Simulation summary

r2SCAN+D3(BJ)-ATM predicts that hexagonal BaCaOS (#186) has a volume of 26 Å³ per atom.